Computed values

When Ba2Sc2B4O11 (space group C2/c, monoclinic) is calculated with r²SCAN with spin-orbit coupling, ΔSCF scaled to measurement, the energy of Pb²⁺'s A band in absorption is 5.05 eV.
We ran r²SCAN+rVV10 on yttrium monosulfide(001) (space group P4mm, tetragonal) and found that its surface energy is 0.83 J/m2.
When AlRuFe6Zr4 (space group P-3m1, trigonal) is calculated with DFT-r2SCAN, the bulk modulus is 137 GPa.
We ran RPBE on Al6Ru(111) (space group Cmcm, orthorhombic) and found that its adsorption energy of H by RPBE is -0.30 eV, its adsorption energy of S by RPBE is -1.89 eV and its adsorption energy of H less that of S by RPBE is 1.59 eV.
When ZrCu4Te4 (space group I-42m, tetragonal) is calculated with DFT-HSE06, the complexity factor of the holes in HSE06 is 0.9, the hole mass in HSE06, in the lightest direction is 0.91 mₑ, the hole mass in HSE06, in the heaviest direction is 1.64 mₑ, the least vertical distance from the holes' band to the next, near its edge, in HSE06 is 0.09 eV, the assured complexity factor of the holes in HSE06 is 0.8 and the assured density-of-states mass of the holes in HSE06 is 0.96 mₑ.
When VB2 (P6/mmm) is measured, the density is 5.1 g/cm³ (AlB2 type, X-ray density) and the cohesive energy is 438.2 kcal/mol (derived from formation enthalpy at 298 K). We ran DFT-r2SCAN on AlB2-type vanadium diboride (space group P6/mmm, hexagonal) and found that its density is 5.18 g/cm³, its cohesive energy is 6.46 eV/atom and its states at Fermi level is 0.394 per eV per atom.
When the (11-20) surface of Cu(NO3)2 (space group R-3) is calculated with r²SCAN+U+rVV10 (remark: may be polar), the surface energy is 0.43 J/m2.
When FeCoGe2 (space group P21) is calculated with DFT-r2SCAN, the net moment is 0.00 μB/atom.
We ran DFT-PBEsol on Re2B3 (space group P63/mmc, hexagonal) and found that its energy of formation is -0.41 eV/atom.
When CdCu2GeTeS3 (space group Cm, monoclinic) is calculated with DFT-HSE06, the calculated least direct gap is 1.20 eV and the calculated band gap with spin-orbit coupling is 1.16 eV.
When YNdB2N4 (space group C2, monoclinic) is calculated with DFT-r2SCAN, the energy of formation is -1.58 eV/atom.
We ran DFT-r2SCAN on TaTiN2 (space group P4/mmm, tetragonal) and found that its net moment is 0.00 μB/atom.